Calculated properties

formula  space group  system  method  remark  result
ZnNi2In  P63/mmc  -  SevenNet-0 (machine-learned potential)  -  lowest zone-centre optic mode frequency (negative when imaginary) 70.59 cm-1
trigonal Pb6SSe4Te  P3m1  -  PBEsol  doubtful  average κ_L at 300 K 1.298 W m-1 K-1; c-axis component of the lattice thermal conductivity tensor at 300 K 1.426 W m-1 K-1; direction-averaged lattice contribution to the thermal conductivity at 300 K with every element isotopically pure 1.300 W m-1 K-1
tetragonal RaAuTeF  P4/nmm  -  PBEsol  -  volume per atom 24.6 Å^3/atom
orthorhombic BeCd2HgSe4  Pmm2  -  LDA  -  calculated band gap 0.24 eV
tetragonal NiAu  P4/nmm  at 2 GPa  r²SCAN  -  lattice constant a 2.831 Å; cell length c 6.954 Å; theoretical density 15.24 g/cm^3; average distance from each atom to its closest neighbor 2.520 Å; d_min(Ni–first shell) 2.383 Å; d_max from Ni to its first coordination shell 3.039 Å
MgLaMn2Al  F222  -  r2SCAN+SOC  -  magnetic moment 0.77 μB per atom
trigonal SrMg2F6  P-31m  -  PET-MAD-S 1.6+D3(BJ) (machine-learned potential)  -  second-order elastic constant C44 49.21 GPa; ν_VRH 0.296; speed of sound (longitudinal, polycrystalline) 6.084 km/s; isotropic aggregate V_S 3.275 km/s; Debye characteristic temperature from elastic data 457.4 K
trigonal ZrWS3Se  P3m1  -  rVV10  -  second-order elastic constant C33 52.91 GPa; second-order elastic constant C44 15.74 GPa; ν_VRH 0.218